Calculated properties

Crystal	Symmetry	Case	Method	Remark	Result
Si diffusion along the coincidence interface of Rh(111) with bcc Ta(110)	-	CSL-type match of 6:5 surface cells, in-plane rotation 19.5°, Ta strain -0.4% and -2.4%	PBEsol	the same calculation in r2SCAN missed its lab check; an idealized interface; metastable, as the host can rebuild around the defect; may depend on the cell's width	sum of migration energy along [-101] and any defect formation energy 2.42 eV; sum of migration energy along [1-21] and any defect formation energy 2.42 eV; minimum activation energy over directions, referenced to bulk diffusion -0.82 eV; Ea,gb(min) − Ea,bulk + ΔE_seg -0.91 eV
amorphous In-Ga-Zn-O (In:Ga:Zn = 1:1:2)	-	O atom (neighbours Ga at 1.88 Å (which has 4 O), Zn at 1.94 Å (4 O), Zn at 2.03 Å (5 O), In at 2.26 Å (5 O)), melt-quench model no. 6, without defects, 1 eV smearing, energy calibration from the experimental ZnO peak position	LAK with a full core hole on r2SCAN geometries	such values missed their lab check; a learned potential made the glass	photon energy at which the O K-edge absorption cross section first reaches 0.25 Mb 532.07 eV; centre of gravity of the oxygen K-edge X-ray absorption spectrum over 528–548 eV 538.72 eV; X-ray absorption peak energy Ep (O K edge, 1st of 4 peaks) 535.0 eV; energy of the 2nd of 4 maxima in the oxygen K-edge X-ray absorption spectrum 536.6 eV; hν at O K-edge XAS peak 3 of 4 538.5 eV; O K-edge XANES peak energy (peak 4 of 4) 542.9 eV
a-Al2O3 (7.2 F/nm²)	-	W atom (bonded to 6 C) of intact adsorbed W(CO)6, θ = 0.90 nm⁻²	r2SCAN ΔSCF on r2SCAN+rVV10 geometries	its lab check passed, but had no case like this; one small patch, and a learned potential made the glass; the surface is metastable, as it has a lower form; its calibration, in a metal, may not carry over; less sure for a transition metal in a compound	W 4f7/2 BE (vs. E_vac of the adsorbate-free surface, one-point calibration to experiment) 38.56 eV
monoclinic HfO2	P21/c	Lu on Hf's site next to Y on Hf's site, charge 0, atom: Lu with 7 O at 2.13 to 2.32 Å, part of the defect	r2SCAN ΔSCF	such values missed their lab check, which had only other elements	Lu 4d XPS chemical shift vs. Lu on the Hf site (q = -1) 0.54 eV; initial-state term of ΔEB(Lu 4d) (reference: Lu on the Hf site, defect charge -1) 0.57 eV; final-state relaxation contribution to the Lu 4d BE shift (reference: Lu on the Hf sublattice at charge -1) -0.03 eV
CuAl2	I4/mcm	substrate-free layer, 3.11 nm thick, parallel to the (110) plane, atomic layers: 29, termination: Al on both faces, as-cut spacing to next Al layer: 1.35 Å, adsorbate: ordered F on top face, coverage: 4.9 atoms/nm², temperature: 300 K, transport direction: [001]	r2SCAN	not checked against measurements	width-normalized ballistic conductance at ΔEF = -0.2 eV 26.4 G₀/nm; width-normalized ballistic conductance at ΔEF = -0.1 eV 27.1 G₀/nm; width-normalized ballistic conductance at ΔEF = +0.1 eV 27.4 G₀/nm; width-normalized ballistic conductance at ΔEF = +0.2 eV 26.9 G₀/nm
clean GaN(10-10)	-	surface Ga atom (bonded to 3 N, and to N of the adsorbate; level with the adsorbate-free surface's top heavy atom) beside intact adsorbed pyridine, θ = 1.01 nm⁻²	PBEsol ΔSCF on r2SCAN+rVV10 geometries	its lab check passed, but had no case like this; its calibration, in a metal, may not carry over	Ga 2p3/2 BE (vs. E_vac of the adsorbate-free surface, one-point calibration to experiment) 1121.80 eV
(0001) face of beta-Si3N4 bearing 6.0 NH2 and 6.0 NH species per square nanometre	-	Cl atom (in Cl4H5HfN3Ta; bonded to Ta; Cl-Ta 2.42 Å; one of 3 alike) of the adsorbed product of the step Hf-N-H* + TaCl5 → Hf-N-TaCl4* + HCl (earlier: HfCl4 binds at N-H and loses Cl as HCl, then NH3 replaces the grafted group's Cl with NH2, releasing HCl (three times)), θ = 0.67 nm⁻²	HSE06 ΔSCF on r2SCAN+rVV10 geometries	not checked against measurements; the product may have lower forms	Cl 2p3/2 core-electron binding-energy shift relative to molecular TaCl5 in the gas phase, Cl bound to Ta, mean over 5 atoms -4.04 eV
alpha-quartz GeO2	-	F(O)-Si(Ge) pair, net charge +1 e	r2SCAN	-	net Bader charge of one oxygen atom located 3.5 Å from the centre of the defect -1.45 e; net Bader charge of one germanium atom located 3.5 Å from the centre of the defect 2.52 e; net Bader charge of one oxygen atom located 3.8 Å from the centre of the defect -1.26 e; net Bader charge of one germanium atom located 3.8 Å from the centre of the defect 2.52 e; net Bader charge of one germanium atom located 3.9 Å from the centre of the defect 2.54 e; net Bader charge of one oxygen atom located 4.2 Å from the centre of the defect -1.28 e
indium zinc oxide (amorphous, 2 In per 1 Zn)	-	In atom (bonded to 4 O; 3.82 Å from the defect) at an O vacancy with one H 2.7 Å away (charge -1; as H on metal; the missing O was bonded to 3 In and 1 Zn; the metals nearest to the vacant site are In at 1.5 Å, In at 2.1 Å, Zn at 2.2 Å, In at 2.4 Å and In at 3.7 Å)	r2SCAN	such values missed their lab check, which had only other elements; a learned potential made the glass; it may ionize in a larger cell; metals trap two of the electrons, and in HSE06 such forms are almost never as stable as charge +1; the sign means little, as η is near 1	C_Q(¹¹⁵In) -247 MHz; EFG asymmetry parameter η 0.91
dissociation of BH2OC(CF3)(CHC(CF3)(O))* into hfac* and BH2* on the Rh(100) surface	-	hfac: hexafluoroacetylacetonate	optB88-vdW//rev-vdW-DF2	the same calculation in rev-vdW-DF2 missed its lab check; a lower, chelated state may have been missed	Ea from the adsorbed reactant 0.66 eV
amorphous SiO2 surface with 4.1 OH groups per nm²	-	band of the Si-O stretch of O bonded to Hf and Si (mixed with the Hf-O stretch of O bonded to Hf and Si; motion of the slab's own bonds; one mode per cell) at the reacting site before the step O-H* + O-HfBr3* → (O)2HfBr2* + HBr (earlier: HfBr4 binds at O-H and loses Br as HBr), lateral cell size 1.5 nm²	r2SCAN+rVV10	not checked against measurements; one small patch, and a learned potential made the glass	out-of-plane IR intensity per cell 360 km/mol
Si2N2O	-	silicon recoil atom, sinoite-type lattice with c < b < a, bonded to 3 N, 1 O, 200-atom cell at 0 K, recoil direction about 3° from [001] and 12° from a bond to a neighbour, its line 0.2 Å off the Si atom 4.8 Å ahead, one trajectory, recoil energy 22.6 eV	RPBE on r2SCAN geometries	not checked against measurements	trajectory's peak potential energy above that of the defect-free crystal 15.10 eV
gaseous Co(SiH3)(CO)2	-	name: dicarbonyl(silyl)cobalt	G0W0@ωB97X-D3(BJ)//ωB97X-D3(BJ)	not checked against measurements; a ground state's spin is unsure	BE of occupied level 7 (levels counted from the highest, degeneracies grouped) 10.5 eV; BE of occupied level 8 (levels counted from the highest, degeneracies grouped) 10.8 eV; BE of occupied level 9 (levels counted from the highest, degeneracies grouped) 10.9 eV; BE of occupied level 10 (levels counted from the highest, degeneracies grouped) 10.9 eV; BE of occupied level 11 (levels counted from the highest, degeneracies grouped) 11.2 eV; BE of occupied level 12 (levels counted from the highest, degeneracies grouped) 11.3 eV
amorphous In-Ga-Zn-O (In:Ga:Zn = 3:2:1)	-	O atom (bonded to 3 In and 1 Zn; 3.43 Å from the defect) at an O vacancy (charge 0; the missing O was bonded to 4 In; nearest metals In at 1.7 Å, In at 2.1 Å, In at 2.1 Å, In at 2.3 Å and Ga at 3.3 Å)	LAK on r2SCAN geometries	such values missed their lab check; a learned potential made the glass	oxygen-17 quadrupolar coupling C_Q 1.12 MHz
Ge(111)-H surface with 1.6 nm⁻² of additional adsorbed H on top of one H per top Ge atom	-	lateral cell area of 1.25 nm²	r2SCAN+rVV10	a rebuilt layer, which a real surface needn't reach; from a provisional projection	mean ICOHP per H–Ge bond, added H with 1 Ge neighbours -6.01 eV; mean H-Ge bond order (ICOBI) for added H bonded to 1 Ge 0.90
cubic Y2O3	Ia-3	Cu(Y), charge +1, spin 1/2, on the Y site with 6 O at a mean 2.28 Å, about C1 symmetry, nucleus: O with 1 Cu at 1.91 Å and 3 Y at 2.35 to 2.74 Å, 3.05 Å from the atom with the most spin	r2SCAN on HSE06 geometries	-	nuclear quadrupole coupling constant of ¹⁷O -7.43 MHz; spin density integrated over the atom's Voronoi cell 0.046 electrons